Compound  Symmetry  System  Method  Density of states within about 0.4 eV of the Fermi level [states/eV per atom]
orthorhombic Hf-Zn-Ga compound Hf2Zn3Ga  #25  Zn-site Sn (next to 2 Ga and 1 Zn), 1 out of 18  r²SCAN  0.371
Sc5Ni2Sn  Fmmm  -  HSE  0.868